First-principles data

compound	space group	case	method	result
CrF5K2	P4/mmm, tetragonal	element: Cr	r2SCAN+U+V (U and V by linear response)	r2SCAN+U+V max. site moment 2.39 μB
Co2MnF6	Cm	-	r2SCAN+U	calculated band-gap energy 3.26 eV